According to r2SCAN+rVV10, a nanosheet of monoclinic Bi$_{2}$Sb$_{4}$S$_{4}$Te$_{5}$ [Cm] (1 ML) has an energy of cleavage of 0.3 J/m^2.
According to r2SCAN meta-GGA, the (010) surface of LaYPd2In4 [Amm2] (6.8 Å film) has a ⟨d$_{NN}$⟩ of 2.808 Å, a film thickness measured between the outermost atomic centers of 4.833 Å and a minimum distance between any two atoms of 2.715 Å.
According to mBEEF, the (11-20) surface of PdTe [R3m] (22.1 Å film) has a density of states within about 0.2 eV of the Fermi energy of 0.392 states/eV per atom.
At the HSE06 hybrid DFT level, O-site S (S$_\text{O}$) (site 1 of 3) in monoclinic La$_{2}$Si$_{2}$O$_{7}$ [C2/m] (on 1 of 21 sublattice sites) shows a theoretical widest DOS gap near the Fermi level E$_{F}$ of 5.551 eV and a theoretical energy of the lowest unoccupied state relative to the highest occupied state of 5.551 eV.
At the r2SCAN meta-GGA level, Sn substituting for Si (next to 6 Cu and 3 Mg) in MgCuSi [P31m] (1 in 9) shows a density of states within about 0.4 eV of the Fermi energy of 0.372 states/eV per atom.
According to r2SCAN meta-GGA, a (010)-oriented surface of monoclinic CuBSSe [Cc] (14.4 Å thick film) has an electron affinity (EA) of 3.9 eV.
According to DFT (PBEsol), vanadium-site In (In$_\text{V}$) in monoclinic barium vanadium sulfide Ba$_{2}$VS$_{4}$ [P2$_{1}$/m] (on 1 of 4 sublattice sites) has a density of states within about 0.4 eV of the Fermi energy of 0.338 states/eV per atom, a spin polarisation of the electronic states near the Fermi level of 69.58 %, a net μ$_{spin}$ per cell of 2 μ_B and a largest local magnetic moment (spin contribution) of 0.661 μ_B.
At the SOGGA level, a (100)-oriented surface of orthorhombic scandium bismuth oxide ScBiO$_{3}$ [Pnma] (11.7 Å thick film) (remark: doubtful: it includes the strain energy of another functional's geometry) shows a surface energy σ of 0.9 J/m^2.
According to r2SCAN+rVV10, a (110)-oriented surface of tetragonal calcium yttrium sulfide CaYS$_{2}$ [P4/mmm] (11.0 Å thick film) has a theoretical bandgap of 0.0 eV.
At the PET-OMat-S (machine-learned potential) level, neutral antisite Zn on the Sc sublattice (Zn$_\text{Sc}$) in hexagonal Sc-Co-Zn compound Sc$_{3}$Co$_{2}$Zn$_{3}$ [P$\bar{6}$2m] (24-atom supercell, elemental reference states) shows an E$_{f}$ of 1.1 eV.
At the SevenNet-0 (machine-learned potential) level, Ti-site Mn (Mn$_\text{Ti}$) in tetragonal Ti-Ru-Pt-Al compound TiRuPtAl [P4mm] (on 1 of 8 sublattice sites) shows a substitution energy of 1.1 eV.
At the DFT (PBEsol) level, a (11$\bar{2}$0)-oriented surface of trigonal Ru-Co-Ni compound Ru$_{2}$CoNi$_{3}$ [P3m1] (7.8 Å thick film) shows a ⟨d$_{NN}$⟩ of 2.392 Å, a film thickness measured between the outermost atomic centers of 6.559 Å and a minimum distance between any two atoms of 2.308 Å.
At the DFT (PBEsol) level, orthorhombic Sc-Co-Ag compound Sc$_{3}$CoAg$_{2}$ [Cmmm] shows a ΔH$_{f}$ of -0.3 eV/atom.
At the PET-OMat-S (machine-learned potential) level, cubic Mo-Co-Ir compound Mo$_{12}$Co$_{3}$Ir [Fm$\bar{3}$] shows an atomic volume of 15 A^3/atom.
At the PBEsol+DMFT level, Ga-site Mo (Mo$_\text{Ga}$) in L12 GaFe$_{3}$ [Pm$\bar{3}$m] (on 1 of 8 sublattice sites) shows a maximum dynamically screened moment of a d shell in the paramagnetic state of 1.806 μ_B and a largest instantaneous d-shell moment m$_{inst}$ of 2.332 μ_B.
According to SevenNet-0 (machine-learned potential), the (101) surface of Rh3BSn [P4/mbm] (10.2 Å film) has a surface energy σ of 1.7 J/m^2.
At the r2SCAN+SOC level, a neutral Si vacancy defect (Vac$_\text{Si}$) (site 2 of 8) in rhombohedral SnGe$_{2}$Si$_{4}$ [R3m] (42-atom host supercell) shows a theoretical energy of the lowest unoccupied state relative to the highest occupied state of 0.000 eV.
At the HSE12s level, a (101)-oriented surface of tetragonal Sr-Ag compound Sr$_{2}$Ag [I4/mcm] (13.2 Å thick film) (remark: doubtful: it includes the strain energy of another functional's geometry) shows a surface energy σ of 0.4 J/m^2.
At the AM05 level, a neutral interstitial O atom (O$_\text{i}$) in tetragonal lanthanum palladium indium germanide La$_{2}$Pd$_{4}$InGe$_{3}$ [P$\bar{4}$m2] (30-atom host supercell) shows a density of states within about 0.4 eV of the Fermi energy of 0.522 states/eV per atom.
At the WC level, neutral antisite Sn on the Sr sublattice (Sn$_\text{Sr}$) in monoclinic SnFeLaSrO$_{6}$ [Pc] (40-atom host supercell) (remark: not the ground state) shows a net μ$_{spin}$ per cell of 20 μ_B and a largest local magnetic moment (spin contribution) of 4.015 μ_B.
At the HSE06 hybrid DFT level, a (010)-oriented surface of monoclinic calcium aluminum oxide CaAl$_{2}$O$_{4}$ [P2$_{1}$/m] (5.7 Å thick film) shows an ionisation energy of 6.4 eV.
According to HSE06 hybrid DFT, neutral antisite Sb on the In sublattice (Sb$_\text{In}$) in orthorhombic Al$_{3}$InAs$_{2}$Sb$_{2}$ [Cmm2] (32-atom supercell, elemental reference states) (remark: doubtful: it includes the strain energy of another functional's geometry) has an E$_{f}$ of 1.9 eV.
According to r2SCAN+rVV10, the (10-10) surface of MgCuP [P-62m] (16.3 Å film) has a density of states within about 0.2 eV of the Fermi energy of 0.078 states/eV per atom.
According to PET-MAD-S 1.6 (machine-learned potential), a (001)-oriented surface of cubic Ta$_{4}$SiSe$_{8}$ [F$\bar{4}$3m] (10.3 Å thick film) has a surface energy σ of 0.3 J/m^2.